HSE06 at r2SCAN's lattice run on w-AlN, (Zn_Al–Si_Al) defect complex, charge state +1, C1 symmetry finished: mean separation of the defect's silicon atom from 4 neighbouring nitrogen atoms = 1.770 Å